a-InGaO (In:Ga = 3:1), In atom (bonded to 6 O; 3.68 Å from the defect) at an O vacancy (charge 0; the missing O was bonded to 2 In and 1 Ga; nearest metals Ga at 1.6 Å, In at 2.0 Å, In at 2.6 Å, In at 2.9 Å and In at 3.7 Å) / LAK on r²SCAN geometries (remark: such values missed their lab check, which had only other elements; a learned potential made the glass) / quadrupole coupling C_Q of ¹¹⁵In 219 MHz
amorphous phase of In-Ga-Zn-O with 1:4:1 cation stoichiometry, In atom (bonded to 5 O; 2.84 Å from the defect) at an O vacancy (charge +2; the missing O was bonded to 3 Ga; nearest metals Ga at 1.8 Å, Ga at 2.1 Å, Ga at 2.3 Å, In at 2.8 Å and Ga at 3.3 Å) / HSE06 on r²SCAN geometries (remark: such values missed their lab check, which had only other elements; a learned potential made the glass; includes a lasting rearrangement of the glass) / quadrupole coupling C_Q of ¹¹⁵In -99 MHz
amorphous phase of In-Ga-Zn-O with 5:1:3 cation stoichiometry, In atom (bonded to 6 O; 3.81 Å from the defect) at interstitial H (charge -1; as H on metal; nearest metals In at 2.0 Å, In at 2.0 Å, Zn at 2.4 Å, Zn at 2.8 Å and In at 3.6 Å) / HSE06 on r²SCAN geometries (remark: such values missed their lab check, which had only other elements; a learned potential made the glass; usually not the lowest form at this charge) / quadrupole coupling C_Q of ¹¹⁵In -140 MHz
amorphous In2O3, In atom (bonded to 6 O at 2.09 to 2.24 Å), defect-free, quenched sample 1 / LAK on r²SCAN geometries (remark: such values missed their lab check, which had only other elements; a learned potential made the glass) / quadrupole coupling C_Q of ¹¹⁵In -93 MHz
amorphous phase of In-Ga-Zn-O with 4:2:3 cation stoichiometry, In atom (bonded to 6 O; to 5 O without the defect; 3.93 Å from the defect) at interstitial H (charge -1; as H on metal; nearest metals In at 1.9 Å, Ga at 2.0 Å, Ga at 2.1 Å, Ga at 2.8 Å and Zn at 3.4 Å) / LAK on r²SCAN geometries (remark: such values missed their lab check, which had only other elements; a learned potential made the glass; usually not the lowest form at this charge) / quadrupole coupling C_Q of ¹¹⁵In 243 MHz
amorphous In-Ga oxide (In:Ga = 1:1), In atom (bonded to 4 O; 1.82 Å from the defect) at an O vacancy holding one H (charge -1; as H on metal; the missing O was bonded to 3 In and 1 Ga; nearest metals Ga at 1.7 Å, In at 1.8 Å, In at 2.5 Å, Ga at 3.6 Å and Ga at 3.7 Å) / LAK on r²SCAN geometries (remark: such values missed their lab check, which had only other elements; a learned potential made the glass; metals trap two of the electrons, and in HSE06 such forms are almost never as stable as charge +1) / quadrupole coupling C_Q of ¹¹⁵In 300 MHz
amorphous In-Ga-Zn oxide (In:Ga:Zn = 2:1:2), In atom (bonded to 5 O and 1 H; to 5 O without the defect; 2.00 Å from the defect) at interstitial H (charge -1; as H on metal; nearest metals In at 1.8 Å, In at 2.0 Å, In at 3.0 Å, Ga at 3.0 Å and Zn at 3.2 Å) / LAK on r²SCAN geometries (remark: such values missed their lab check, which had only other elements; a learned potential made the glass; usually not the lowest form at this charge) / quadrupole coupling C_Q of ¹¹⁵In -174 MHz
amorphous phase of In-Ga-Zn-O with 4:1:1 cation stoichiometry, In atom (neighbours O at 2.10, 2.11, 2.13, 2.16 and 2.19 Å; nearest metal Zn at 3.06 Å; 2.42 Å from the defect) at an O vacancy (charge +2; the missing O was bonded to 3 In and 1 Zn; nearest metals In at 2.4 Å, In at 2.6 Å, Zn at 2.6 Å, In at 2.7 Å and In at 3.3 Å) / LAK on r²SCAN geometries (remark: such values missed their lab check, which had only other elements; a learned potential made the glass; the sign means little, as η is near 1) / quadrupole coupling C_Q of ¹¹⁵In 223 MHz / field-gradient asymmetry η 0.91
melt-quenched amorphous InGaZnO4 (quench rate 270 K/ps), In atom (bonded to 5 O; 3.71 Å from the defect) at interstitial H (charge +1; as a hydroxyl; nearest metals Ga at 2.5 Å, In at 2.7 Å, Zn at 3.0 Å, In at 3.2 Å and Ga at 3.6 Å) / DFT-r2SCAN (remark: such values missed their lab check, which had only other elements; a learned potential made the glass) / quadrupole coupling C_Q of ¹¹⁵In -169 MHz / field-gradient asymmetry η 0.84
amorphous phase of In-Ga-Zn-O with 2:1:1 cation stoichiometry, In atom (bonded to 5 O; 3.41 Å from the defect) at interstitial H (charge -1; as a hydroxyl; nearest metals Ga at 2.4 Å, Zn at 2.5 Å, In at 2.6 Å, Zn at 2.7 Å and Ga at 3.1 Å) / LAK on r²SCAN geometries (remark: such values missed their lab check, which had only other elements; a learned potential made the glass; metals trap two of the electrons, and in HSE06 such forms are almost never as stable as charge +1; includes a lasting rearrangement of the glass) / quadrupole coupling C_Q of ¹¹⁵In -173 MHz
amorphous In-Ga-Zn oxide (In:Ga:Zn = 2:2:1), In atom (bonded to 6 O at 2.12 to 2.27 Å), defect-free, quenched sample 1 / DFT-r2SCAN (remark: such values missed their lab check, which had only other elements; a learned potential made the glass) / quadrupole coupling C_Q of ¹¹⁵In 166 MHz / field-gradient asymmetry η 0.66
a-InZnO (In:Zn = 1:3), In atom (bonded to 5 O at 2.10 to 2.20 Å), defect-free quenched configuration #1 / LAK on r²SCAN geometries (remark: such values missed their lab check, which had only other elements; a learned potential made the glass; the sign means little, as η is near 1) / quadrupole coupling C_Q of ¹¹⁵In 217 MHz
amorphous phase of In-Ga-Zn-O with 3:1:2 cation stoichiometry, In atom (bonded to 6 O; 3.39 Å from the defect) at an O vacancy holding two H (charge 0; as two H on metals; the missing O was bonded to 2 In and 1 Ga; nearest metals Ga at 1.8 Å, In at 2.1 Å, In at 2.4 Å, Ga at 3.4 Å and Zn at 3.5 Å) / LAK on r²SCAN geometries (remark: such values missed their lab check, which had only other elements; a learned potential made the glass) / quadrupole coupling C_Q of ¹¹⁵In 266 MHz
a-InZnO (In:Zn = 2:1), In atom (bonded to 6 O; 3.82 Å from the defect) at an O vacancy holding two H (charge 0; as two H on metals; the missing O was bonded to 2 In and 2 Zn; nearest metals In at 2.1 Å, Zn at 2.2 Å, Zn at 2.3 Å, In at 2.3 Å and Zn at 3.3 Å) / LAK on r²SCAN geometries (remark: such values missed their lab check, which had only other elements; a learned potential made the glass; the sign means little, as η is near 1) / quadrupole coupling C_Q of ¹¹⁵In -194 MHz
amorphous phase of In-Ga-Zn-O with 1:2:1 cation stoichiometry, In atom (bonded to 5 O; 3.27 Å from the defect) at an O vacancy holding two H (charge +2; as one H on metal and a hydroxyl; the missing O was bonded to 1 In, 2 Ga and 1 Zn; nearest metals Zn at 1.8 Å, In at 2.0 Å, Ga at 2.4 Å, Ga at 2.8 Å and Ga at 3.2 Å) / LAK on r²SCAN geometries (remark: such values missed their lab check, which had only other elements; a learned potential made the glass; includes a lasting rearrangement of the glass) / quadrupole coupling C_Q of ¹¹⁵In 162 MHz
amorphous phase of In-Ga-Zn-O with 3:2:1 cation stoichiometry, In atom (bonded to 5 O; 3.19 Å from the defect) at interstitial H (charge -1; as H on metal; nearest metals In at 1.9 Å, In at 1.9 Å, Zn at 2.7 Å, In at 3.2 Å and In at 3.3 Å) / LAK on r²SCAN geometries (remark: such values missed their lab check, which had only other elements; a learned potential made the glass; usually not the lowest form at this charge) / quadrupole coupling C_Q of ¹¹⁵In 172 MHz
amorphous In-Ga-Zn oxide (In:Ga:Zn = 10:1:1), In atom (bonded to 6 O; 2.56 Å from the defect) at an O vacancy holding two H (charge +2; as one H on metal and a hydroxyl; the missing O was bonded to 2 In, 1 Ga and 1 Zn; nearest metals In at 2.1 Å, Zn at 2.2 Å, In at 2.2 Å, Ga at 2.4 Å and Ga at 3.7 Å) / LAK on r²SCAN geometries (remark: such values missed their lab check, which had only other elements; a learned potential made the glass) / quadrupole coupling C_Q of ¹¹⁵In 229 MHz
amorphous phase of In-Ga-Zn-O with 1:3:6 cation stoichiometry, In atom (bonded to 6 O; 3.49 Å from the defect) at interstitial H (charge +1; as a hydroxyl; nearest metals Ga at 2.4 Å, Zn at 2.4 Å, Ga at 2.6 Å, In at 2.9 Å and Ga at 3.1 Å) / LAK on r²SCAN geometries (remark: such values missed their lab check, which had only other elements; a learned potential made the glass) / quadrupole coupling C_Q of ¹¹⁵In 242 MHz
amorphous In-Ga-Zn oxide (In:Ga:Zn = 5:1:6), In atom (bonded to 6 O; to 7 O without the defect; 3.96 Å from the defect) at an O vacancy holding one H (charge -1; as H on metal; the missing O was bonded to 1 In and 3 Zn; nearest metals Zn at 1.6 Å, Zn at 1.8 Å, In at 2.0 Å, Zn at 2.2 Å and Zn at 3.1 Å) / HSE06 on r²SCAN geometries (remark: such values missed their lab check, which had only other elements; a learned potential made the glass; it may ionize in a larger cell; metals trap two of the electrons, and in HSE06 such forms are almost never as stable as charge +1) / quadrupole coupling C_Q of ¹¹⁵In 222 MHz
amorphous phase of In-Ga-Zn-O with 3:1:1 cation stoichiometry, In atom (bonded to 5 O; 2.99 Å from the defect) at interstitial H (charge -1; as a hydroxyl; nearest metals Ga at 2.5 Å, In at 2.7 Å, In at 3.0 Å, In at 3.0 Å and In at 3.3 Å) / HSE06 on r²SCAN geometries (remark: such values missed their lab check, which had only other elements; a learned potential made the glass; it may ionize in a larger cell; metals trap two of the electrons, and in HSE06 such forms are almost never as stable as charge +1; includes a lasting rearrangement of the glass) / quadrupole coupling C_Q of ¹¹⁵In 201 MHz
a-InZnO (In:Zn = 5:1), In atom (bonded to 6 O; 3.91 Å from the defect) (the lower in coupling of 2 such) at an O vacancy holding two H (charge 0; as two H on metals; the missing O was bonded to 4 In and 1 Zn; nearest metals Zn at 1.7 Å, In at 2.4 Å, In at 2.6 Å, In at 2.7 Å and In at 2.7 Å) / DFT-r2SCAN (remark: such values missed their lab check, which had only other elements; a learned potential made the glass) / quadrupole coupling C_Q of ¹¹⁵In -237 MHz / field-gradient asymmetry η 0.52
amorphous phase of In-Ga-Zn-O with 2:3:1 cation stoichiometry, In atom (bonded to 6 O; 3.51 Å from the defect) at an O vacancy (charge 0; the missing O was bonded to 1 In and 2 Ga; nearest metals In at 1.4 Å, Ga at 2.0 Å, Ga at 2.5 Å, Zn at 3.5 Å and Ga at 3.5 Å) / LAK on r²SCAN geometries (remark: such values missed their lab check, which had only other elements; a learned potential made the glass) / quadrupole coupling C_Q of ¹¹⁵In 117 MHz
amorphous phase of In-Ga-Zn-O with 2:1:3 cation stoichiometry, In atom (bonded to 7 O; 3.86 Å from the defect) at interstitial H (charge -1; as H on metal; nearest metals Zn at 1.6 Å, Zn at 1.9 Å, Zn at 2.1 Å, Zn at 2.3 Å and Zn at 3.0 Å) / HSE06 on r²SCAN geometries (remark: such values missed their lab check, which had only other elements; a learned potential made the glass; usually not the lowest form at this charge) / quadrupole coupling C_Q of ¹¹⁵In 208 MHz